Computed values

compound; symmetry; system; functional; remark; result; expt.
Si8GeCSn6; #8; -; PBE; -; cell volume per atom 24.4 A^3/atom; -
Fe5Ni2; #12; (100) surface plane, 12.2 Å film; r2SCAN; -; work function 4.55 eV; -
Al5As4Sb; #160; (11-20) surface plane, 8.2 Å film; revPBE+D3(BJ); -; electron affinity χ 4.21 eV; -
AlBN2; #156; neutral boron on the aluminum site, 36-atom cell, from the pure elements; AM05; -; ΔEf -0.36 eV; -
Al2PAs; #160; (11-20) surface plane, 5.9 Å film; rSCAN; -; valence band maximum below the vacuum level 5.71 eV; -
zinc-blende GaN; -; (110) surface plane, 6.4 Å film; vdW-DF; -; valence band maximum below the vacuum level 5.83 eV; "GaN (P63mc): ionisation energy 7.5 eV (p-type; sum of electron affinity and band gap)"
ZnSiO3; #12; neutral hydrogen interstitial, 30-atom cell; PBE; -; largest host-atom relaxation distance 0.225 Å; -
InGaSe2; P3m1; sheet, 4 layers; HSE06; doubtful; electron affinity χ 4.61 eV; -
LuScY2O6; #8; -; PBEsol; doubtful; mh* (harmonic average over directions) 1.358 m_e; -
Hf3Zr2S10; C2/m; -; PBE+D3(BJ); -; average interlayer distance d 5.737 Å; -
SnO2; #164; sheet, 2 layers; HSE06@PBE; -; calculated energy band gap 3.77 eV; bulk SnO2 (P42/mnm): band gap 3.5 eV (approximate)
AlN; #225; -; PBEsol; -; largest normal-mode wavenumber at the simulation cell's Brillouin-zone center 709.5 cm^-1; -
Au3In2Bi; #12; -; PBE; -; formation energy -0.05 eV per atom; -
2H-SnS2; P-3m1; -; PBE+D3; -; mh* (harmonic average over directions) 0.684 m_e; -
GeSb2Te4; #160; sheet, 1 layer; rev-vdW-DF2; doubtful; valence band maximum below the vacuum level 4.76 eV; -
InGa4As5; #44; -; PBE; -; cell volume per atom 25.0 A^3/atom; -
hexagonal close-packed Ge; -; (0001) surface plane, 7.5 Å film; PW91; -; work function 4.54 eV; Ge (Fd-3m): work function 4.73 eV (photoelectric)
Rb2SnF6; P-3; neutral Rb vacancy, 27-atom cell; PBE+D3; -; "calculated widest gap in the density of states around EF 5.375 eV; calculated electronic gap between occupied and empty levels 0.000 eV"; -
VS2O8; #146; fluorine substituting for oxygen (site 8 of 8), 1 in 24; HSE06; doubtful; calculated widest gap in the density of states around EF 1.701 eV; -
W2S3Te; #31; sheet, 3 layers; LDA; doubtful; electron affinity χ 5.87 eV; -
MgGeP2; I-42d; (110) surface, 6.2 Å film; SCAN; doubtful: it includes the strain energy of another functional's geometry; surface energy γ 0.86 J m⁻²; -
MgGa2O4; #141; indium substituting for gallium, 1 in 8; PBE; -; substitution energy E_sub 1.16 eV; -
ferroelectric orthorhombic HfO2; -; (100) surface plane, 10.5 Å film; LDA; -; electron affinity χ 3.45 eV; HfO2 (phase not stated): electron affinity 2.5 eV
GaAlNP; #160; -; PBE+D4; -; "electronic density of states near the Fermi level (within about 0.2 eV) 0.157 states/eV per atom; average vF 4.772 10⁵ m/s"; -